Calculated properties

| Crystal | Space group | Method | Energy spacing of the two uppermost valence bands [eV] |
|---|---|---|---|
| monoclinic KScGeSe3 | #11 | r2SCAN+rVV10 | 0.57 |
| TlBaAsS4 | P21/m | r2SCAN+rVV10 | 0.00 |
| ZnSnO3 | Pnma | r2SCAN | 0.00 |
| HfNb6Cl18 | R-3 | r2SCAN+rVV10 | 1.11 |
| cubic Er3Cu3Sb4 | #220 | r2SCAN | 0.00 |
| orthorhombic NH4BH4 | #28 | r2SCAN+rVV10 | 0.00 |
| monoclinic CsBiBeS3 | #11 | r2SCAN+rVV10 | 0.07 |
| orthorhombic Sr5As2OSe | #36 | r2SCAN+rVV10 | 0.09 |
| Sr2ZnF6 | P21/c | r2SCAN | 0.00 |
| monoclinic Cs3ThF7 | #8 | r2SCAN | 0.00 |
| monoclinic RbLiSnCl4 | #11 | r2SCAN+rVV10 | 0.00 |
| rhombohedral Rb2PoTe3O12 | #166 | r2SCAN | 0.68 |